Formula  Space group  System  Method  Remark  Result  experiment
Ti$_{3}$Nb$_{2}$W$_{2}$N$_{7}$  P3m1, trigonal  -  r²SCAN  -  E$_{f}$ -1.2 eV/atom  -
Sr$_{2}$Ca$_{2}$Mg(1 1 0) surface  I4/mmm, tetragonal  d$_{slab}$ = 11.7 Å  GGA-PBEsol  -  work function φ 2.7 eV  -
Cs$_{2}$Rb$_{2}$HgBi$_{2}$  R$\bar{3}$m, rhombohedral  Sn-for-Bi substitution, site fraction 1/8  GGA-PBEsol  -  energy of substitution 1.0 eV  -
SnPSe$_{3}$  P2$_{1}$/c, monoclinic  -  r²SCAN0  -  calculated widest band gap in the vicinity of the Fermi level 3.255 eV; calculated E$_{gap}$ (HOMO-LUMO) 3.255 eV  band gap 1.73 eV (single crystal)
Fe$_{5}$Ga$_{3}$  Cmmm, orthorhombic  Ru-for-Fe substitution (site 3 of 3), site fraction 1/20  r²SCAN  doubtful: it relaxed to a cell whose proportions differ from the given one's by over 8%  density of electronic states g(E) within roughly 0.4 eV on either side of the Fermi level 0.499 states/eV per atom; spin polarisation of the electronic states near the Fermi level -33.36 %; net spin magnetic moment per cell 50.83 Bohr magnetons; max. atomic spin moment m$_{s}$ 2.840 Bohr magnetons  -
InGa$_{3}$P$_{3}$As(11$\bar{2}$0) surface  R3m, rhombohedral  d$_{slab}$ = 4.0 Å  HISS  -  EA 3.5 eV  -
BaAlAsPO$_{8}$  P3m1, trigonal  -  HISS+SOC  -  average volume per atom 14 Å³ per atom  -
La2Ru2Ga2C  C2/m  -  r²SCAN  -  average volume per atom 20 Å³ per atom  -
YAg7Al5  C2  -  AM05  -  density of electronic states g(E) within roughly 0.4 eV on either side of the Fermi level 0.293 states/eV per atom  -
GaAlNAs  P222$_{1}$, orthorhombic  -  r²SCAN  -  E$_{f}$ -0.5 eV/atom  -
GaAl$_{3}$Sb$_{4}$  Cc, monoclinic  Si-for-Al substitution (site 1 of 3), site fraction 1/12  HSE  -  calculated widest band gap in the vicinity of the Fermi level 1.023 eV; calculated E$_{gap}$ (HOMO-LUMO) 0.000 eV  -
TiV$_{3}$(1 0 0) surface  P4/nmm, tetragonal  d$_{slab}$ = 6.0 Å  GGA-PBEsol  -  γ$_{surf}$ 2.5 J/m^2  -